First-principles data

We ran rev-vdW-DF2 on a bilayer of α-In2Se3 (fourfold side down) in AbBcA AcCbA stacking (atomic planes listed from the bottom, A/B/C for anions and a/b/c for cations) (remark: not checked against measurements; rough, as the gap is nearly or fully closed; a layer's own planes slip at some shifts, so it may keep its form only by symmetry; sensitive to the choice of valence shells) and found that its energy relative to AbBcA BaAcB stacking is 100.91 meV per unit cell and its interlayer separation measured between the facing planes of atoms is 3.785 Å.
When a bilayer of α-In2Se3-type Ga2S3 (fourfold side down) in AbBcA AcCbA stacking (atomic planes listed from the bottom, A/B/C for anions and a/b/c for cations) is calculated with HSE06-D3(BJ) on r2SCAN+rVV10 geometries (remark: not checked against measurements; sensitive to the layer spacing, which this method didn't relax), the energy relative to AbBcA BaAcB stacking is 98.97 meV per unit cell.